Simulation summary

Task: estimate the r2SCAN on HSE06 geometries result for the P(In)-C(P) complex in ZB InP (charge 0, spin 1/2, about Cs symmetry, nucleus: P with 3 In at 2.56 to 2.58 Å and 1 P at 2.60 Å, with the most spin).
Answer: atomic spin population (Voronoi partitioning) 0.248 electrons